Computed values

r2SCAN run on NpCa₂KO₆ [R3] finished: nearest neighbours (Np–O) = 2.00 Å, nearest neighbours (Ca–O) = 2.28 Å, nearest neighbours (K–O) = 2.56 Å
r2SCAN run on Ca₄Sr₃Ba₂ [C2/m] finished: electrons per atom (filled shells, Ba 5p) = 6.0, band centre from the Fermi level (filled shells, Ba 5p) = -14.58 eV